Computed values

We ran HSE06 on r2SCAN geometries on a metal with a share of the trapped electrons at interstitial H (charge -1; with two electrons trapped on metals) in amorphous ternary oxide containing indium and gallium in a mole ratio of 1 to 1 (remark: such values missed their lab check, which had only other elements; a learned potential made the glass; some sites may ionize in a larger cell; some sites aren't minima in HSE06; most sites include a lasting rearrangement of the glass; most sites are probably less stable than at charge +1) and found that its size of the quadrupole coupling C_Q of ¹¹⁵In (mean over the 11 sites where it's bonded to 5 O) is 285 MHz.
We ran HSE06 on interstitial As in PbZrO3 in Pbam (remark: a lower state may be missing; a further charge may be stable; this method missed its lab check) and found that its highest stable charge is 5 e and its lowest stable charge is -3 e.
We ran RPBE//r2SCAN+rVV10 on the reaction H(g) → H(surface) on H/Ru(10-10) with 4.4 H atoms nm⁻² adsorbed on the originally clean surface (0.92 nm² cell) (remark: r2SCAN+rVV10 missed its lab check; its electronic state is in doubt; r2SCAN+rVV10's magnetism here may be an artefact) and found that its mean reaction energy (from zero up to this coverage) is -2.72 eV.
We ran r2SCAN+rVV10 on the ligand transfer F* + Al(CH3)2(OCH3) → OCH3* + AlF(CH3)2, which hands OCH3 to a top Si atom (originally bonded to 3 O and 1 F) on α-cristobalite SiO2(101) with an F coverage of 4.9 nm⁻² (1.63 nm² cell) and found that its zero-point correction to the adsorption energy before reaction is 0.1 eV and its zero-point correction to the reaction energy (from the separated reactants to the separated products) is 0.01 eV.
We ran harmonic transition-state theory on r2SCAN+rVV10//rev-vdW-DF2 on the reaction Pt(CH2CHCH2)2* + O* → Pt(CH2CHCH2)* + CH2CH(CH2)O* on Pt(111) (remark: the same calculation in rev-vdW-DF2 missed its lab check on barriers; a much lower path may exist; only an estimate, as no saddle converged) and found that its log10 of the forward rate constant in s⁻¹ (200 °C, per site at unit coverages) is -12.0, its log10 of the forward rate constant in s⁻¹ (300 °C, per site at unit coverages) is -7.1, its log10 of the forward rate constant in s⁻¹ (400 °C, per site at unit coverages) is -3.7 and its log10 of the backward rate constant in s⁻¹ (300 °C, per site at unit coverages) is -6.0.
We ran HSE06 on a near-interface Ga vacancy, SiO2 on the polar faces of GaN (6.0 Å into the GaN from interface 1, the Ga face, (0001), of GaN against SiO2, at a site bonded to 4 N) (remark: one site in one model; the defect moves or rebonds away from this site; this method missed its lab check) and found that its isotropic N-14 hyperfine coupling of the atom with the most spin (charge state +2) is 65.6 MHz.
We ran harmonic transition-state theory on rev-vdW-DF2 on the dissociation of adsorbed RuCl2(CO)3 into adsorbed RuCl(CO)3 and adsorbed Cl on the Al-terminated (100) surface of RuAl precovered with 3.7 Cl per nm² (1.07 nm² cell) (remark: this method missed its lab check on clean surfaces' barriers; the barrier may be too high, as the path starts above the reactants' lowest state; the search may have missed a lower arrangement of the layer; may be too fast, as any rise to the separated fragments isn't counted) and found that its log10 of the forward rate constant in s⁻¹ (200 °C) is 3.6, its log10 of the forward rate constant in s⁻¹ (300 °C) is 5.1, its log10 of the forward rate constant in s⁻¹ (400 °C) is 6.2 and its log10 of the reaction probability per collision from the gas (300 °C, if the layer doesn't block it) is 0.0.
We ran r2SCAN on HSE06 geometries on Co_Ti in rutile (TiO2) (charge 0, spin 1/2, about C1 symmetry, nucleus: O with 1 Co at 1.91 Å and 2 Ti at 1.93 to 2.00 Å, 1.91 Å from the atom with the most spin) (remark: a lower, rearranged state exists; in a test radical the isotropic part was over 25% off the all-electron value) and found that its isotropic ¹⁷O hyperfine coupling a is -1.84 MHz and its axial ¹⁷O hyperfine coupling b (A∥ = a + 2b) is -8.34 MHz.
We ran LAK ΔSCF on r2SCAN geometries on the metal atom (of those within 4 Å) whose 1s level changes most at an O vacancy (charge +2) in amorphous InGaZnO4 (cooled at 3 K/ps) (remark: not checked against measurements; a learned potential made the glass; without the cell's charged background, about 0.2 eV higher per unit of positive charge; some sites include a lasting rearrangement of the glass) and found that its core-level Zn 2p binding-energy shift (relative to its element's mean in the defect-free film, mean over 12 sites where that is Zn) is 0.70 eV, its core-level Zn 2p binding-energy shift (relative to its element's mean in the defect-free film, lowest of 12 sites where that is Zn) is 0.20 eV, its core-level Zn 2p binding-energy shift (relative to its element's mean in the defect-free film, highest of 12 sites where that is Zn) is 1.20 eV and its core-level Zn 2p binding-energy shift (relative to its element's mean in the defect-free film, mean over the 8 sites where it's bonded to 4 O) is 0.54 eV.
When monoclinic P21/c HfO2 co-doped with Ba (3.12%) and Ta (6.25%) on the cation sublattice (stress-free, one quasi-random Hf29Ta2BaO64 cell) is calculated with HSE06 (remark: not checked against measurements), the calculated band gap (counting any defect levels) is 4.96 eV.
When interstitial O near the Al2O3/Al0.25Ga0.75N(0001) interface (0.9 Å into the amorphous Al2O3 from interface 1, the Ga face, (0001), of Al0.25Ga0.75N against Al2O3, bonded to 3 Al at charge +1, bonded to 3 Al at charge -2, Fermi level at the VBM of Al0.25Ga0.75N, against O2 molecules) is calculated with HISS (remark: one site in one model; the defect moves or rebonds away from this site; not checked against measurements), the formation energy (charge 0) is 0.50 eV.
We ran binary-encounter-Bethe (BEB) theory on G0W0 levels//ωB97X-D3(BJ) on gaseous YEt2(NH2) (name: amidodiethylyttrium) (remark: not checked against measurements) and found that its electron-impact ionization rate coefficient (Maxwellian electrons, kT = 2 eV) is 1.3e-15 m³/s, its electron-impact ionization rate coefficient (Maxwellian electrons, kT = 3 eV) is 7.5e-15 m³/s, its electron-impact ionization rate coefficient (Maxwellian electrons, kT = 5 eV) is 3.8e-14 m³/s and its electron-impact ionization rate coefficient (Maxwellian electrons, kT = 10 eV) is 1.7e-13 m³/s.
When Zn diffusing by the vacancy mechanism in NbN in P-6m2, hexagonal (on Nb's site, paired with a vacancy of Nb) is calculated with RPBE on r2SCAN geometries (remark: the same calculation in r2SCAN missed its lab check), the activation energy of diffusion at a fixed vacancy concentration is 1.73 eV.
When Si_Al-H_i in theta-Al2O3 (charge +1, spin 1/2, on the Al site with 4 O at a mean 1.77 Å, about C1 symmetry, nucleus: O with 3 Al at 1.76 to 1.86 Å, 2.27 Å from the atom with the most spin) is calculated with HSE06 (remark: this charge is never the stable one), the principal ¹⁷O hyperfine value (smallest in size) is -22.7 MHz, the principal ¹⁷O hyperfine value (middle in size) is -22.7 MHz, the principal ¹⁷O hyperfine value (largest in size) is -38.8 MHz and the core-polarization part of the isotropic ¹⁷O hyperfine coupling is 3.71 MHz.
We ran PBEsol on HSE06 geometries on La_Zr-Vac_O in ZrSiO4 in I41/amd, tetragonal (charge 0, spin 1/2, about Cs symmetry, nucleus: Zr with 7 O at 2.06 to 2.26 Å, 3.17 Å from the atom with the most spin) (remark: this charge is never the stable one; the isotropic part is numerically unsure by about 3 MHz; the isotropic part lacks core polarization) and found that its isotropic ⁹¹Zr hyperfine coupling a is 3.14 MHz.
When Nb_Zr-F_i in monoclinic ZrO2 (charge +1, spin 1/2, about C1 symmetry, nucleus: Zr with 7 O at 2.07 to 2.29 Å and 1 F at 2.25 Å, 2.22 Å from the atom with the most spin) is calculated with PBEsol on HSE06 geometries (remark: a lower, rearranged state exists; the isotropic part lacks core polarization), the axial ⁹¹Zr hyperfine coupling b (A∥ = a + 2b) is -1.40 MHz.